At the PBE level, a neutral In vacancy (site 2 of 2) in In2AlN3 [P3m1] (24-atom cell, from the pure elements) (remark: doubtful: it includes the strain energy of another functional's geometry) shows a formation energy of 5.5 eV.

At the PBEsol level, a neutral strontium monovacancy in B2 SrCd (Sr-rich environment, 32 atoms per supercell) shows a formation energy of 2.1 eV.

According to LDA, a neutral mercury monovacancy in HgIn [R-3m] (Hg-rich environment, 32 atoms per supercell) (remark: doubtful: it includes the strain energy of another functional's geometry) has a formation energy of 0.6 eV.

At the PET-OMat-S (machine-learned potential) level, neutral antisite tungsten on the titanium sublattice in TiW<sub>2</sub>CN<sub>2</sub> [P-6m2] (24-atom simulation cell, with respect to the elemental phases) shows a formation energy of 2.7 eV.

At the LDA level, a neutral nitrogen monovacancy (site 3 of 5) in Ga<sub>4</sub>Al<sub>2</sub>N<sub>5</sub>P [P3m1] (36-atom simulation cell, with respect to the elemental phases) shows a formation energy of 3.3 eV.

At the r2SCAN+D3(BJ) level, a neutral Cs vacancy in Laves phase CsBi2 [Fd-3m] (24-atom cell, Cs-rich) (remark: doubtful: it includes the strain energy of another functional's geometry) shows a formation energy of 2.2 eV.

According to CHGNet 0.3.0 (machine-learned potential), a neutral C vacancy (site 2 of 2) in graphite (C) [P63/mmc] (48-atom cell, from the pure elements) (remark: doubtful: it includes the strain energy of another functional's geometry) has a formation energy of 6.3 eV.

According to PET-OMat-S (machine-learned potential), a neutral carbon monovacancy in Si<sub>3</sub>C [P-4m2] (Si-rich environment, 32 atoms per supercell) has a formation energy of 2.0 eV.

According to rev-vdW-DF2, a neutral Sb vacancy in SnBiSbTe4 [R3m] (28-atom cell, from the pure elements) has a formation energy of 1.5 eV.

At the MACE-MPA-0 (machine-learned potential) level, neutral H at an interstitial site (H_{i}) in W2SSeTe2 [#156] (24-atom host supercell, chemical potentials taken from the elemental phases) (remark: doubtful: it includes the strain energy of another functional's geometry) shows a formation energy of 0.5 eV.

According to SevenNet-l3i5 (machine-learned potential), the neutral lithium interstitial in willemite-II silicon nitride (28-atom simulation cell, with respect to the elemental phases) has a formation energy of 2.6 eV.

At the PBE level, neutral antisite hafnium on the silicon sublattice (site 2 of 2) in HfZrSi<sub>2</sub>O<sub>8</sub> [I-4m2] (36-atom simulation cell, with respect to the elemental phases) (remark: doubtful) shows a formation energy of 1.2 eV.